KGe5As5P2 (P21/c) by r²SCAN => optical permittivity ε_opt 9.10
PbLa2S4 (I-42d) by r²SCAN => optical permittivity ε_opt 8.42
ferroelectric Sn2P2S6 by r²SCAN => optical permittivity ε_opt 6.52, minimum optical phonon frequency at q = 0 32 1/cm, highest Γ-point phonon frequency including LO–TO splitting 612 1/cm
Na2Tl2SiSe4 (C2/c) by r²SCAN => optical permittivity ε_opt 5.87
CsSmHf2O6 (Pmc21) by r²SCAN => optical permittivity ε_opt 4.42, minimum optical phonon frequency at q = 0 66 1/cm, highest Γ-point phonon frequency including LO–TO splitting 801 1/cm, average frequency of the IR-active modes 174 1/cm
rhombohedral perovskite HgTiO3 (R-3c) by r²SCAN => optical permittivity ε_opt 7.61, lowest optical phonon frequency -161 1/cm, highest Γ-point phonon frequency including LO–TO splitting 759 1/cm, maximum principal refractive index n_max 2.80, largest principal component of the Born dynamical charge on titanium 7.30 e
NaBiSe2 (R-3m) by r²SCAN => optical permittivity ε_opt 9.19, minimum optical phonon frequency at q = 0 65 1/cm, highest Γ-point phonon frequency including LO–TO splitting 200 1/cm, average frequency of the IR-active modes 69 1/cm
NaZr2N3 (Cm) by r²SCAN => optical permittivity ε_opt 8.30, lowest optical phonon frequency 73 1/cm, highest Γ-point phonon frequency including LO–TO splitting 659 1/cm, maximum principal refractive index n_max 2.96, largest principal component of the Born dynamical charge on zirconium 8.36 e
Na2Ti3O7 (P21/m) by r²SCAN => optical permittivity ε_opt 4.18, minimum optical phonon frequency at q = 0 69 1/cm, highest Γ-point phonon frequency including LO–TO splitting 955 1/cm, lowest polar phonon frequency 70 1/cm, birefringence Δn at zero frequency 3.73
Cs3InF6 (Fm-3m) by r²SCAN => optical permittivity ε_opt 2.18, minimum optical phonon frequency at q = 0 -76 1/cm, highest Γ-point phonon frequency including LO–TO splitting 509 1/cm
Cs2Na3(CN2)2(N3) (Fmm2) by GGA-PBEsol => optical permittivity ε_opt 3.08, minimum optical phonon frequency at q = 0 46 1/cm, highest Γ-point phonon frequency including LO–TO splitting 2168 1/cm, in-phase vibration frequency of Na and its periodic replicas 155 1/cm
ThAg2As2 (P-3m1) by r²SCAN => optical permittivity ε_opt 15.39, minimum optical phonon frequency at q = 0 66 1/cm, highest Γ-point phonon frequency including LO–TO splitting 196 1/cm
RbNa3Mg4F12 (Cmcm) by GGA-PBEsol => optical permittivity ε_opt 2.05, minimum optical phonon frequency at q = 0 54 1/cm, highest Γ-point phonon frequency including LO–TO splitting 573 1/cm, in-phase vibration frequency of Na and its periodic replicas 155 1/cm
CuBeF4 (Pnma) by PBEsol+U => optical permittivity ε_opt 2.29, lowest optical phonon frequency -58 1/cm, highest Γ-point phonon frequency including LO–TO splitting 917 1/cm
Cs3LaI4Br2 (P-4) by r²SCAN => optical permittivity ε_opt 3.26
Na2(ClO4)Cl (P4/nmm) by r²SCAN => optical permittivity ε_opt 2.22, lowest optical phonon frequency 68 1/cm, highest Γ-point phonon frequency including LO–TO splitting 1162 1/cm, in-phase vibration frequency of Na and its periodic replicas 171 1/cm
RbAgO (I4/mmm) by r²SCAN => optical permittivity ε_opt 3.56, minimum optical phonon frequency at q = 0 40 1/cm, highest Γ-point phonon frequency including LO–TO splitting 542 1/cm
NaAuTe (Cmcm) by HSE06 => optical permittivity ε_opt 5.72, minimum optical phonon frequency at q = 0 -18 1/cm, highest Γ-point phonon frequency including LO–TO splitting 197 1/cm
BaCaTi2O6 (Pmc21) by r²SCAN => optical permittivity ε_opt 5.31, minimum optical phonon frequency at q = 0 49 1/cm, highest Γ-point phonon frequency including LO–TO splitting 832 1/cm, average frequency of the IR-active modes 74 1/cm
V2O5 (C2) by r²SCAN => optical permittivity ε_opt 6.85, lowest optical phonon frequency -150 1/cm, highest Γ-point phonon frequency including LO–TO splitting 1051 1/cm, largest principal component of the Born dynamical charge on vanadium 9.69 e, maximum principal refractive index n_max 2.63; vs experiment: V2O5 (Pmmn): electronic permittivity 4
LiBaCl3 (R-3c) by r²SCAN => optical permittivity ε_opt 3.09, minimum optical phonon frequency at q = 0 -20 1/cm, highest Γ-point phonon frequency including LO–TO splitting 335 1/cm
RbAuSe (Cmcm) by r²SCAN => optical permittivity ε_opt 4.58
β-In2Se3 (R-3m) by r²SCAN => optical permittivity ε_opt 10.21; vs experiment: In2Se3 (phase not stated): electronic permittivity 9.53
TiIrP (F-43m) by r²SCAN => optical permittivity ε_opt 15.73
Na5AgGe2S7 (C2/c) by r²SCAN => optical permittivity ε_opt 4.30, minimum optical phonon frequency at q = 0 26 1/cm, highest Γ-point phonon frequency including LO–TO splitting 434 1/cm
B2O3 (P32) by GGA-PBEsol => optical permittivity ε_opt 3.07, minimum optical phonon frequency at q = 0 87 1/cm, highest Γ-point phonon frequency including LO–TO splitting 1406 1/cm, Reststrahlen band width (Re ε < 0) within 770–1250 cm⁻¹ 174 1/cm
Sr(SCN)2 (C2/m) by r²SCAN => optical permittivity ε_opt 3.29
KZn4Sb3O12 (R3) by r²SCAN => optical permittivity ε_opt 3.74, minimum optical phonon frequency at q = 0 76 1/cm, highest Γ-point phonon frequency including LO–TO splitting 722 1/cm, average frequency of the IR-active modes 191 1/cm
Pb2ThSe4 (I-42d) by r²SCAN => optical permittivity ε_opt 12.58
NaZnP (P4/nmm) by r²SCAN => optical permittivity ε_opt 7.86, lowest optical phonon frequency 117 1/cm, highest Γ-point phonon frequency including LO–TO splitting 321 1/cm, in-phase vibration frequency of Na and its periodic replicas 156 1/cm
LiYP2S6 (P-31c) by r²SCAN => optical permittivity ε_opt 4.87
RbBiS2 (R-3m) by r²SCAN => optical permittivity ε_opt 6.87